First-principles data

Compound, Symmetry, Method, N_3d(E_F) of Ni in states/(eV·Ni atom), N_4s(E_F) of Ga in states/(eV·Ga atom), N_4p(E_F) of Ga in states/(eV·Ga atom), N_3p(E_F) of Si in states/(eV·Si atom)
Ni15GaSi4, P4/mmm, DFT-r2SCAN, 0.68, 0.013, 0.046, 0.061